Calculated properties

bixbyite In2O3 (Ia-3), Sn on In's site next to interstitial O, in its lowest form at each charge; r2SCAN (remark: not checked against measurements); (-1/+1) defect level above the top of the valence band: 1.24 eV; pressure dependence of the (+1/-1) level above EV, d(ET − EV)/dP: -4 meV/GPa; shift per unit pressure of the (+1/-1) trap depth measured from the conduction band edge, EC − ET: 37 meV/GPa